First-principles data

At the VASP (PBEsol with hybrid band edges) level, CuI, doped with 10^20.7 cm⁻³ Li and 10^19.5 cm⁻³ Ag, grown at 350 °C with anion share 0.35 shows a log10 p (cm^-3) of 18.52, an EA − EV of 0.150 eV, a log10 of the compensating charge concentration in cm⁻³ of 18.53, a log₁₀(solubility/cm⁻³) of 21.43 and a supersaturation expressed as a chemical potential difference of -0.0908 eV.

According to VASP (PBEsol), Si with 10% Ge, doped with 10^19.8 cm⁻³ Al, grown at 450 °C has a log10 p (cm^-3) of 19.80, an EA − EV of 0.0286 eV and a supersaturation expressed as a chemical potential difference of 0.476 eV.